compound & space group & functional & remark & result \\
\hline
CsSH & I4/m & r²SCAN+rVV10 & - & maximum phonon frequency 2511 cm⁻¹; centroid of the phonon DOS 449 cm⁻¹; θ_D (from mean phonon frequency) 862 K; width of the largest phonon bandgap 1912 cm⁻¹; zero-point vibrational energy 83.5 meV/atom; heat capacity per unit mass at constant volume and 298 K 0.357 J/g·K \\
NiRh2F12 & P-1 & r²SCAN+U+rVV10 & - & maximum phonon frequency 718 cm⁻¹; centroid of the phonon DOS 316 cm⁻¹; θ_D (from mean phonon frequency) 607 K; width of the largest phonon bandgap 79 cm⁻¹; zero-point vibrational energy 58.8 meV/atom; heat capacity per unit mass at constant volume and 298 K 0.609 J/g·K \\
NdZnAsO & P4/nmm & r2SCAN & - & maximum phonon frequency 554 cm⁻¹; highest longitudinal-optic mode frequency at the Brillouin zone centre 542 cm⁻¹; centroid of the phonon DOS 205 cm⁻¹; θ_D (from mean phonon frequency) 393 K; width of the largest phonon bandgap 78 cm⁻¹; zero-point vibrational energy 38.1 meV/atom \\
BeS & P63mc & r2SCAN & - & maximum phonon frequency 674 cm⁻¹; highest longitudinal-optic mode frequency at the Brillouin zone centre 674 cm⁻¹; centroid of the phonon DOS 406 cm⁻¹; θ_D (from mean phonon frequency) 778 K; width of the largest phonon bandgap 125 cm⁻¹; zero-point vibrational energy 75.4 meV/atom \\
AlSe & P63/mmc & r²SCAN+rVV10 & - & maximum phonon frequency 461 cm⁻¹; centroid of the phonon DOS 218 cm⁻¹; θ_D (from mean phonon frequency) 418 K; width of the largest phonon bandgap 88 cm⁻¹; zero-point vibrational energy 40.5 meV/atom; heat capacity per unit mass at constant volume and 298 K 0.420 J/g·K \\
Ca2ZnP2 & Cmc21 & r2SCAN & - & maximum phonon frequency 353 cm⁻¹; highest longitudinal-optic mode frequency at the Brillouin zone centre 353 cm⁻¹; centroid of the phonon DOS 197 cm⁻¹; θ_D (from mean phonon frequency) 378 K; width of the largest phonon bandgap 0 cm⁻¹; zero-point vibrational energy 36.7 meV/atom \\
Cd3SiO5 & P4/nmm & r2SCAN & - & maximum phonon frequency 1013 cm⁻¹; highest longitudinal-optic mode frequency at the Brillouin zone centre 1013 cm⁻¹; centroid of the phonon DOS 349 cm⁻¹; θ_D (from mean phonon frequency) 670 K; width of the largest phonon bandgap 279 cm⁻¹; zero-point vibrational energy 65.0 meV/atom \\
LaCo3O6 & C2/m & r²SCAN+U & - & maximum phonon frequency 700 cm⁻¹; highest longitudinal-optic mode frequency at the Brillouin zone centre 700 cm⁻¹; centroid of the phonon DOS 422 cm⁻¹; θ_D (from mean phonon frequency) 810 K; width of the largest phonon bandgap 12 cm⁻¹; zero-point vibrational energy 78.5 meV/atom \\
SrCaTi2O6 & Pmc21 & r2SCAN & - & maximum phonon frequency 829 cm⁻¹; centroid of the phonon DOS 335 cm⁻¹; θ_D (from mean phonon frequency) 643 K; width of the largest phonon bandgap 123 cm⁻¹; zero-point vibrational energy 62.4 meV/atom; heat capacity per unit mass at constant volume and 298 K 0.616 J/g·K \\
Ca2HfRuO6 & P21/c & r2SCAN & has imaginary modes; may be too low, without LO-TO splitting & maximum phonon frequency 784 cm⁻¹ \\
Mg2V2O7 & C2/c & r2SCAN & - & maximum phonon frequency 1024 cm⁻¹; highest longitudinal-optic mode frequency at the Brillouin zone centre 1024 cm⁻¹; centroid of the phonon DOS 418 cm⁻¹; θ_D (from mean phonon frequency) 801 K; width of the largest phonon bandgap 153 cm⁻¹; zero-point vibrational energy 77.7 meV/atom \\
Cs2UBr6 & Fm-3m & r²SCAN+U & - & maximum phonon frequency 207 cm⁻¹; highest longitudinal-optic mode frequency at the Brillouin zone centre 205 cm⁻¹; centroid of the phonon DOS 78 cm⁻¹; θ_D (from mean phonon frequency) 149 K; width of the largest phonon bandgap 60 cm⁻¹; zero-point vibrational energy 14.4 meV/atom \\